[r²SCAN] wurtzite AlN [P63mc, hexagonal], Mo dopant on an Al site (Mo_{Al}), charge +1, 2 unpaired electrons: on-site force constant of Mo (softest direction) = 15.6 eV/Å², on-site force constant of Mo (intermediate direction) = 29.5 eV/Å², on-site force constant of Mo (stiffest direction) = 29.5 eV/Å²
[GGA-PBEsol] 4H-SiC, Mo dopant on a C site (Mo_{C}), 4H polytype, hexagonal (h) C site, charge +2, Mo relaxed off the site, like an interstitial beside a vacancy (remark: from a small supercell, whose images affect the defect strongly): on-site force constant of Mo (softest direction) = 19.9 eV/Å², on-site force constant of Mo (intermediate direction) = 37.5 eV/Å², on-site force constant of Mo (stiffest direction) = 38.1 eV/Å²